amorphous In-Ga-Zn oxide (In:Ga:Zn = 1:3:2), Ga atom (neighbours O at 1.83, 1.89 and 1.93 Å; H at 1.55 Å; nearest metal Ga at 3.11 Å; 1.55 Å from the defect) at an O vacancy holding one H (charge -1; as H on metal; the missing O was bonded to 3 Ga; nearest metals Ga at 1.4 Å, In at 2.1 Å, Zn at 2.4 Å, Ga at 3.3 Å and Ga at 3.4 Å)
functional: r2SCAN ΔSCF
remark: not checked against measurements; a learned potential made the glass; metals trap two of the electrons, and in HSE06 such forms are almost never as stable as charge +1; without the cell's charged background, about 0.2 eV higher per unit of positive charge
Ga 2p core-level binding energy shift relative to the Ga average in the defect-free film: -0.25 eV

bare molybdenum(110), reaction MoO2Br2 → MoBr* + O* + O* + Br* (in which further bonds part too), 1.12 nm² cell, gas at 10 Pa
functional: transition-state theory on rev-vdW-DF2//r2SCAN+rVV10
remark: this method missed its lab check on sticking probabilities; an upper limit; no saddle was found; other bonds change too; the adsorbed molecule has a nearly broken bond
log10 of the net rate per site in s⁻¹ at 150 °C, for this reaction in the absence of competing ones: 4.2
log10 of the net rate per site in s⁻¹ at 250 °C, for this reaction in the absence of competing ones: 4.1
log10 of the net rate per site in s⁻¹ at 350 °C, for this reaction in the absence of competing ones: 4.1
log10 of the net rate per site in s⁻¹ at 450 °C, for this reaction in the absence of competing ones: 4.1

interstitial O in amorphous Ga-Zn oxide (Ga:Zn = 2:1), at a site where it rests at charge 0 as a peroxide ion, with O bonded to Ga at 2.06 Å, Ga at 2.22 Å, and O bonded to Ga at 1.95 Å, Ga at 2.08 Å
functional: HISS
remark: a learned potential made the glass; not checked against measurements, and a related check on crystals missed; a single hole may be bound too weakly; one site in one model
U_eff: -0.45 eV

gas-phase dissociation AlEtCl⁺ → AlCl⁺ + C2H5
functional: ωB97M-V//ωB97X-D3(BJ)
remark: not checked against measurements
dissociation energy at 0 K: 3.65 eV

an isolated pair of neutral F and Ca atoms, lowest electronic state found, head-on collision, by centre-of-mass energy
functional: scalar-relativistic MP2
remark: not checked against measurements
r_min(E = 1 eV): 1.389 Å
r_min(E = 3 eV): 1.338 Å
r_min(E = 10 eV): 1.210 Å
r_min(E = 30 eV): 1.007 Å
r_min(E = 100 eV): 0.766 Å
r_min(E = 300 eV): 0.575 Å

amorphous HfO2 with 6.7 OH per nm², C atom (bonded to H, O and 2 C) of intact adsorbed iPrOH, coverage 0.84 per nm²
functional: r2SCAN on r2SCAN+rVV10 geometries
remark: one small patch, and a learned potential made the glass
ground-state QTAIM charge of C: 0.47 e
final-state Bader charge of C, including the core-hole charge: -0.61 e
Bader electrons gained by the adsorbate upon core-hole creation (overestimates the charge transfer): 0.13

β-Si3N4(0001) with 6.0 OH and 6.0 NH per nm², carrying the product of O-H* + Ru(tmm)(CO)3 → O-Ru(CO)3(tmm·H)*, reaction Ru(CO)3(tmm·H)* + H2 → Ru(CO)2(tmm·H)(H2)* + CO, 1.50 nm² cell, gas at 10 Pa
functional: transition-state theory on ωB97M-V//r2SCAN+rVV10
remark: not checked against measurements; a lower path may exist; the ligand could probably leave far faster unaided; the slab has a lower form
Arrhenius E_a of the reaction from the adsorbed state at 250 °C: 0.94 eV
log10 of the forward rate constant from the adsorbed state (s⁻¹) at 250 °C: 4.4
log10 of the reverse rate constant in s⁻¹ at 250 °C: 9.5
log10 of the probability of reaction per gas-surface collision at 250 °C: -8.3

gaseous cyclohexene, C atom (bonded to 2 H and 2 C; C-C 1.53 Å; one of 2 alike), isolated molecule
functional: RPBE ΔSCF on r2SCAN+rVV10 geometries
C 1s XPS binding energy on the vacuum scale with single-line experimental calibration: 290.39 eV
C 1s core-level shift with respect to C bound to 4 H atoms in gaseous CH4: -0.45 eV

the aqueous reaction HBr + In(OH)2(SbH2)(H2O) → InBr(OH)2(H2O) + SbH3, undissociated molecules at 1 mol/L in pure water, no explicit solvent
functional: DLPNO-CCSD(T)/CBS//B3LYP-D4 plus ωB97M-V/SMD solvation
remark: checked against only a few measurements
ΔG of reaction (25 °C): -49.1 kJ/mol

(111)-oriented silicon with H termination (1 H per surface Si), reaction Si-H* + Si2Cl6 → Si-Si(SiCl3)Cl2* + HCl (ligand exchange on a hydrogen-ended surface; SiCl3 = trichlorosilyl), 1.15 nm² cell
functional: transition-state theory on HSE06-D3(BJ)//r2SCAN+rVV10 with a ωB97M-V cluster correction
remark: not checked against measurements
lg(r/s⁻¹) per vacant site for reaction from the gas phase at 100 °C and 1 Torr: -29.4
lg(r/s⁻¹) per vacant site for reaction from the gas phase at 200 °C and 1 Torr: -23.1
lg(r/s⁻¹) per vacant site for reaction from the gas phase at 300 °C and 1 Torr: -18.9
lg(r/s⁻¹) per vacant site for reaction from the gas phase at 400 °C and 1 Torr: -15.9
log10 of the rate constant (s⁻¹) for reaction from the adsorbed state at 100 °C: -22.8
log10 of the rate constant (s⁻¹) for reaction from the adsorbed state at 200 °C: -15.3

non-crystalline Ga-Zn oxide of metal composition Ga:Zn = 1:5, O atom (bonded to 3 Zn; 3.25 Å from the defect) at interstitial H (charge -1; as H on metal; nearest metals Zn at 1.6 Å, Zn at 1.7 Å, Zn at 2.2 Å, Zn at 2.8 Å and Zn at 3.2 Å)
functional: r2SCAN
remark: such values missed their lab check; a learned potential made the glass; usually not the lowest form at this charge; includes a lasting rearrangement of the glass
¹⁷O quadrupolar coupling constant C_Q: 2.93 MHz
EFG asymmetry parameter η: 0.52

[Fe(H2O)6]²⁺ + C2H6O7P2²⁻ = [Fe(C2H6O7P2)(H2O)4] + 2 H2O (aqueous), ligand, in any protonation state: 1-hydroxyethane-1,1-diphosphonate
functional: r2SCAN-D4/SMD//B3LYP-D4 with no outer waters
remark: the same calculation in ωB97M-V/SMD missed its lab check; the method's mean absolute error on like measurements is 8.8 log units
log stability constant (log₁₀ K) at 25 °C: 14.7

chlorine substituting for oxygen in amorphous indium gallium zinc oxide (In:Ga:Zn = 2:1:1), at an O site originally bonded to Ga at 1.83 Å, Ga at 1.84 Å, Zn at 2.03 Å
functional: r2SCAN
remark: a learned potential made the glass; not checked against measurements; one site in one model
ΔE for filling V_O with ½Cl2 (q = 0 → +1, E_F = E_CBM, negative if favorable): -1.88 eV
ΔE for filling V_O with ½Cl2 (q = +2 → +1, E_F = E_CBM, negative if favorable): -0.71 eV

the aqueous cleavage of the Y-O bond of YF2(H2O)-OY(OH)2(H2O) (a cluster model of Y2O3) by HF2⁻, 3 further explicit waters, etchant at 1 mol/L, a path on which the metal first binds the new group
functional: ωB97M-V/SMD//B3LYP-D4
remark: this method missed its lab check; includes the metal's uptake of water; the metal may hold too few waters; forms with a further bridge, which can be much lower, were left out
electronic energy change from the isolated reactants to the product complex: -186.5 kJ/mol

added Al atom in a-Ta50C25N25, relaxed from the largest voids, mean over sites
functional: PBEsol on r2SCAN geometries
remark: not checked against measurements; a learned potential made the glass; the glass settled further at some sites
solution energy referenced to bulk Al: -0.07 eV

ionizing electron–In(SH)3 collision producing In(SH)2 + SH⁺ + 2e in the gas phase
functional: B2GP-PLYP-D3(BJ)//ωB97X-D3(BJ)
remark: not checked against measurements
thermochemical threshold E_th(0 K): 13.30 eV